Calculated properties

When MgPd4Au (space group Cmmm, No. 65) is calculated with DFT-r2SCAN, the Pd-4d N(EF) per eV per Pd atom is 0.68 and the Au-5d N(EF) per eV per Au atom is 0.17.
When Ti4Co9 (space group R-3m, No. 166) is calculated with DFT-r2SCAN, the calculated VBM–CBM gap is 0.0 eV.